{"compound": "InAl2", "space_group": "P-3m1", "system": "Cd substituting for Al, 1 in 18", "method": "DFT-LDA", "remark": "doubtful: it includes the strain energy of another functional's geometry", "substitutional energy [eV]": 0.06}
{"compound": "Hf1 O8 P2 Sr1", "space_group": "C2/m", "system": "Ge_P center, 1/6 substitution", "method": "DFT (PBEsol)", "cell spin magnetic moment [μB]": 1, "maximum atom-resolved spin moment [μB]": 0.475}
{"compound": "Au1 Ca1 Sr1 Zn1 (0 1 0) surface", "space_group": "Amm2", "system": "6.5 Å thick film", "method": "PBEsol+D3", "workfunction [eV]": 3.17}
{"compound": "Ge2 La1 Ni1 Pd1 (1 0 0) surface", "space_group": "P4/nmm", "system": "8.4 Å thick film", "method": "optB88-vdW", "workfunction [eV]": 3.81}
{"compound": "C14 Be2Re (10-10) surface", "system": "7.5 Å thick film", "method": "TASK", "calculated electronic band gap [eV]": 0.00}
{"compound": "Mg1 O3 V1", "space_group": "Cmcm", "system": "P_Mg center, 1/6 substitution", "method": "r2SCAN meta-GGA", "cell spin magnetic moment [μB]": 7, "maximum atom-resolved spin moment [μB]": 1.600}
{"compound": "Mn12 Th1", "space_group": "I4/mmm", "method": "optPBE-vdW", "density of states within about 0.4 eV of the Fermi energy [states/eV per atom]": 1.444, "spin polarisation in the vicinity of the Fermi level [%]": -4.64, "maximum atom-resolved spin moment [μB]": 1.058}
{"compound": "As4 Hg2 Si1 Sn1 (1 0 0) surface", "space_group": "I-4", "system": "15.0 Å thick film", "method": "HISS", "IP [eV]": 5.16}
{"compound": "Ba4Zn6TlGaSn8", "space_group": "I-42m", "method": "PET-OMat-S (machine-learned potential)", "bulk elastic modulus [GPa]": 40}
{"compound": "B2 Ba1 Fe2 O7", "space_group": "R32", "method": "DFT (PBEsol)", "remark": "not the ground state", "maximum atom-resolved spin moment [μB]": 3.681}
{"compound": "MgGd3AlS7", "space_group": "P63", "system": "neutral Al interstitial, 24-atom cell", "method": "DFT (PBEsol)", "calculated maximum gap around the Fermi energy [eV]": 1.449, "calculated energy separation between the highest filled and lowest empty states [eV]": 0.000}
{"compound": "Mo2 S5 Se3 W2", "space_group": "Cm", "system": "Sb_S center (site 5 of 5), dopant: Sb, 20%", "method": "rVV10", "calculated maximum gap around the Fermi energy [eV]": 0.380, "calculated energy separation between the highest filled and lowest empty states [eV]": 0.000}
{"compound": "Co1 Fe4 Mn1", "space_group": "P3m1", "method": "HSE06 hybrid DFT", "calculated electronic band gap [eV]": 0.00}
{"compound": "Ga3 Rh2 Ru1 (1 1 0) surface", "space_group": "P4/mmm", "system": "8.5 Å thick film", "method": "HSE06 hybrid DFT", "workfunction [eV]": 4.72}
{"compound": "La4 Po1 Te3", "space_group": "Pm-3m", "system": "V_Po (q = 0) center, 32-atom simulation cell, with respect to the elemental phases", "method": "r2SCAN meta-GGA", "ΔEf [eV]": 3.66}
{"compound": "Ge1 Zr2 (1 0 0) surface", "space_group": "I4/mmm", "system": "7.8 Å thick film", "method": "DFT (PBEsol)", "density of states within about 0.2 eV of the Fermi energy [states/eV per atom]": 1.181}
{"compound": "Mg1 Rh1 Zn1", "space_group": "I4mm", "system": "Cd_Mg center, 1/9 substitution", "method": "HSE06 hybrid DFT", "remark": "doubtful: it includes the strain energy of another functional's geometry", "substitutional energy [eV]": 0.47}
{"compound": "orthorhombic Cu2GeSe3", "system": "Te_Se center (next to 2 Cu and 2 Ge), 1/15 substitution", "method": "r2SCAN meta-GGA", "density of states within about 0.4 eV of the Fermi energy [states/eV per atom]": 0.160}
{"compound": "V3PO7", "system": "(11-20) film, about 8 Å thick (on the ordered crystal's own axes), with Ti for the outermost V", "method": "PBEsol+U", "CBM depth below vacuum [eV]": 5.02}
{"compound": "Ti2SnS4Te2", "space_group": "Cm", "method": "optB88-vdW", "density of states within about 0.4 eV of the Fermi energy [states/eV per atom]": 0.339, "alloy formation enthalpy from the C2/m parent compounds Ti3S4Te2 and Sn3S4Te2 [meV atom⁻¹]": 50.02}
{"compound": "Mg3V2O8", "space_group": "Cmce", "system": "Pt substituting for Mg (site 1 of 2), 1 in 6", "method": "DFT (PBEsol)", "calculated maximum gap around the Fermi energy [eV]": 1.417, "calculated energy separation between the highest filled and lowest empty states [eV]": 0.083, "measured": "undoped Mg3V2O8 (Cmce): optical gap 3.85 eV (fundamental absorption boundary, optical absorption)"}
{"compound": "NaSO2", "space_group": "P2/c", "method": "r²SCAN-L", "calculated electronic band gap [eV]": 2.52}
{"compound": "Cu1 Ga5 Pd6 (0 0 1) surface", "space_group": "P2/m", "system": "18.4 Å thick film", "method": "r2SCAN meta-GGA", "mean nearest-neighbour distance [Å]": 2.585, "slab thickness between the outermost nuclei [Å]": 17.13, "shortest interatomic distance d_min [Å]": 2.536}
{"compound": "Al3 Co1 Ir1 Ni1 (0 1 0) surface", "space_group": "Amm2", "system": "8.2 Å thick film", "method": "v2-sregTM", "remark": "doubtful", "workfunction [eV]": 4.92}